Computed values

We ran r²SCAN on monoclinic RhIrSb6 (C2/m) and found that its elastic shear modulus is 64 GPa and its Young's modulus (Y) is 159 GPa.

When hexagonal NaNbO2 (P6_3/mmc) is calculated with r2SCAN+rVV10, the elastic shear modulus is 116 GPa and the Young's modulus (Y) is 282 GPa.